First-principles data

* Nb$_3$Ta$_4$C$_7$ [R$\bar{3}$m]: HSE ΔE$_f$ -0.73 eV per atom
* AlLaGe$_2$ [Cmcm]: HSE (remark: doubtful: it includes the strain energy of another functional's geometry) ΔE$_f$ -0.55 eV per atom
* Sn$_2$Pb$_2$SeTe$_3$ [R3m]: HSE ΔE$_f$ -0.40 eV per atom
* Na$_2$Te$_2$AsPO$_{10}$ [P1]: PBEsol+D3(BJ) (remark: doubtful: it includes the strain energy of another functional's geometry) ΔE$_f$ -1.64 eV per atom
* AlZnMg$_3$ [C2/m]: r²SCAN ΔE$_f$ 0.02 eV per atom
* Ni$_7$Pd$_5$ [C2/m]: MACE-MPA-0 (machine-learned potential) ΔE$_f$ 0.06 eV per atom
* AgAuZr$_6$ [I4/mmm]: r2SCAN+D3(BJ) (remark: doubtful: it includes the strain energy of another functional's geometry) ΔE$_f$ -0.20 eV per atom
* KRbSn2O3 [R-3m]: GGA-PBEsol ΔE$_f$ -1.49 eV per atom